DFT results

Q: What does B3LYP give for ScInN2 in R-3m?
A: The calculated widest gap near the Fermi level is 3.478 eV and the calculated gap between filled and empty levels is 3.478 eV.

Q: What does PBEsol give for the (010) facet of AlSi3Ti2 in Amm2 (7.2 Å film)?
A: The density of states within about 0.2 eV of the Fermi level is 0.645 states/eV per atom.

Task: estimate the PBEsol result for neutral interstitial O in ordered Na0.5Li1.5S in Fd-3m (24-atom cell).
Answer: net spin moment of the cell 2 μB and largest spin moment on one atom 0.259 μB

Task: estimate the PBE result for Ti3Mo5N8 in Pmm2.
Answer: density of states within about 0.4 eV of the Fermi level 0.329 states/eV per atom

Task: estimate the PBE result for a sheet of MoNbSe4.
Answer: lattice constant a 3.406 Å, lattice constant b 5.905 Å, mean distance to the nearest neighbour 2.564 Å, height between the outermost atoms 3.372 Å and mean distance from Nb to its 6 nearest neighbours 2.596 Å

Q: What does PBEsol give for the (001) facet of RuTe2 in Pa-3 (12.8 Å film)?
A: The surface energy is 1.06 J/m2.

Q: What does PBEsol give for a (110) film of CZr (about 8 Å thick, with Ti for the outermost Zr)?
A: The mean distance to the nearest neighbour is 2.184 Å, the height between the outermost atoms is 6.341 Å and the distance from a replaced site to the nearest atom of the rest of the film is 2.071 Å.

Task: estimate the PBEsol result for Si4Ge3C in P-43m.
Answer: density 3.964 g/cm³, mean distance to the nearest neighbour 2.143 Å, lattice constant a 5.234 Å, mean distance from C to its 4 nearest neighbours 2.010 Å and mean distance from Ge to its 4 nearest neighbours 2.364 Å

Q: What does LDA give for substitutional Hg on the In site in CuPt-ordered In0.5Al0.5P (1 in 7)?
A: The substitution energy is 1.36 eV.

Q: What does revPBE give for Al2CoNi in P4/mmm?
A: The density of states within about 0.4 eV of the Fermi level is 0.558 states/eV per atom.

Task: estimate the SevenNet-0+D3(BJ) (machine-learned potential) result for ordered Ge0.5Sn0.5O2 in P21/c.
Answer: volume 10.9 Å³/atom

Q: What does r2SCAN give for the (100) facet of HgPb4Pt in I422 (7.6 Å film) (remark: doubtful: it includes the strain energy of another functional's geometry)?
A: The surface energy is 0.39 J/m2.